r2SCAN+rVV10 run on MnP-type NiGe finished: mean density of states in a window of roughly ±0.4 eV centred on EF = 0.303 states/eV per atom
r²SCAN run on Si3CGe2 (Cm), neutral Si vacancy (site 1 of 3), 36-atom cell finished: mean density of states in a window of roughly ±0.4 eV centred on EF = 0.172 states/eV per atom
SOGGA11 run on tetragonal Hf2MoGa5 (I4/mmm, tetragonal), neutral gallium-on-molybdenum antisite, 32 atoms/cell finished: mean density of states in a window of roughly ±0.4 eV centred on EF = 0.407 states/eV per atom
HSE06 run on tetragonal Zr8Pt2InGa5 (I4/mmm, tetragonal) (remark: doubtful: the cells may differ in a second way, such as a distortion that only some of them made, so their differences needn't come from the stated change) finished: mean density of states in a window of roughly ±0.4 eV centred on EF = 0.524 states/eV per atom, excess enthalpy over a mechanical mixture of P4/mmm Zr4PtIn3 and P4/mmm Zr4PtGa3 = 4.332 meV per atom
r²SCAN run on trigonal Ge2Si5C5 (P3m1, trigonal) finished: mean density of states in a window of roughly ±0.4 eV centred on EF = 0.099 states/eV per atom
HSE06 run on alpha-SnO (P4/nmm), Tl substituting for Sn, 25% Tl finished: mean density of states in a window of roughly ±0.4 eV centred on EF = 0.132 states/eV per atom
SCAN+rVV10 run on Li4Rh2AlGa (P-4m2) finished: mean density of states in a window of roughly ±0.4 eV centred on EF = 0.280 states/eV per atom, excess enthalpy over a mechanical mixture of F-43m Li2RhGa and F-43m Li2RhAl = -2.008 meV per atom
SCAN+rVV10 run on tetragonal CaIrFeGe2 (I-4m2, tetragonal) finished: mean density of states in a window of roughly ±0.4 eV centred on EF = 0.563 states/eV per atom, spin polarisation near the Fermi level = -15.58 %, maximum local spin moment = 2.764 μ_B